Calculated properties

Formula & Symmetry & Functional & Remark & Result & experimental value \\
\hline
Sr$_2$MnSbO$_6$ & I4/m & HSE06 & - & calculated minimum direct band gap 2.78 eV; calculated SOC-corrected band gap 1.98 eV & - \\
LuBi$_3$O$_6$ & R$\bar{3}$ & HSE06 & - & calculated minimum direct band gap 3.58 eV; calculated SOC-corrected band gap 3.17 eV & - \\
SrCaPrSbO$_6$ & P$\bar{1}$ & HSE06 & 4f levels left out & calculated minimum direct band gap 5.63 eV & - \\
SrAs$_2$S$_4$ & P1 & HSE06 & - & calculated minimum direct band gap 2.19 eV; calculated SOC-corrected band gap 2.07 eV & - \\
NaTe2IO8 & C2/c & r²SCAN & - & calculated minimum direct band gap 2.34 eV & - \\
YZnPO & P4/nmm & HSE06 & - & calculated minimum direct band gap 2.04 eV; theoretical density 5.09 g/cm3; E$_{hull}$ (compound itself excluded from the hull) 34 meV/atom & - \\
ZnSiAsP & Cc & HSE06 & - & calculated minimum direct band gap 1.79 eV; calculated SOC-corrected band gap 1.76 eV & - \\
CsSbTeO6 & Imma & HSE06 & - & calculated minimum direct band gap 3.00 eV & - \\
La3Ga3Al2SnO14 & P321 & r2SCANh & - & calculated minimum direct band gap 5.52 eV; theoretical density 5.66 g/cm3; E$_{hull}$ (compound itself excluded from the hull) 17 meV/atom & - \\
RbZn(SO$_4$)Cl & P2$_1$/c & HSE06 & - & calculated minimum direct band gap 6.59 eV & - \\
PbBi$_2$Se$_4$ & R$\bar{3}$m & HSE06 & - & calculated minimum direct band gap 0.77 eV & band gap = 0.32 eV \\
TiS$_2$ & P$\bar{3}$m1 & HSE06 & - & calculated minimum direct band gap 1.19 eV & - \\